Simulation summary

Compound, Space group, Theory, Result
GaHg2NaF8, "P2/m, #10", r²SCAN, quadrupole coupling size (Ga) 14.9 MHz; highest NQR line (Ga) 7.96 MHz
AlIr4La2Si3, "P-4m2, #115", r²SCAN, quadrupole coupling size (Al) 2.89 MHz; highest NQR line (Al) 0.867 MHz
IrNbTa2, "P42/mmc, #131", r²SCAN, quadrupole coupling size (Nb) 74.0 MHz; highest NQR line (Nb) 12.3 MHz
PdZr3Sc3Te2, "P-62m, #189", r²SCAN, quadrupole coupling size (Zr) 20.7 MHz; highest NQR line (Zr) 5.84 MHz; field gradient Vzz (Pd) 12.1 ×10²¹ V/m²; field gradient's asymmetry (Pd) 0.00; quadrupole coupling size (Pd) 194 MHz; highest NQR line (Pd) 58.2 MHz